{"compound": "NpOI", "space_group": "P4/nmm", "system": "(001) surface, ending in I over Np, from the bulk band edges", "method": "r2SCAN+rVV10", "ionization potential [eV]": 4.48}
{"compound": "Ag2Al2TeSe3", "space_group": "C2", "system": "(110) surface, ending in Te over Al, from the bulk band edges", "method": "HSE06 hybrid DFT", "ionization potential [eV]": 6.20}
{"compound": "rhombohedral CrGeTe3", "space_group": "R-3", "system": "(0001)-oriented surface, terminated by 3 Te over Ge, from the bulk band edges", "method": "r2SCAN+rVV10", "ionization potential [eV]": 5.27}
{"compound": "CaCl2·6H2O", "space_group": "P321", "system": "(10-11) surface, ending in H over O (out of HO2), H and Cl, from the bulk band edges", "method": "HSE06 hybrid DFT", "ionization potential [eV]": 7.97}
{"compound": "hexagonal InSrAsO", "space_group": "P63mc", "system": "(10-10)-oriented surface, terminated by a half-occupied layer of In2O2 over SrAs, from the bulk band edges", "method": "HSE06 hybrid DFT", "ionization potential [eV]": 4.25}
{"compound": "rhombohedral GaInO3", "space_group": "R-3", "system": "(0001)-oriented surface, terminated by Ga over 3 O, from the bulk band edges", "method": "HSE06 hybrid DFT", "ionization potential [eV]": 7.75}
{"compound": "monoclinic Ca3SiN3F", "space_group": "C2/c", "system": "(001)-oriented surface, terminated by CaF over N, from the bulk band edges", "method": "r2SCAN meta-GGA", "remark": "The ionisation energy lies outside the usual range, so it may be wrong", "ionization potential [eV]": 1.52}
{"compound": "orthorhombic ZnBa2Se3", "space_group": "Pnma", "system": "(001)-oriented surface, terminated by Ba over Se, from the bulk band edges", "method": "HSE06 hybrid DFT", "ionization potential [eV]": 4.56}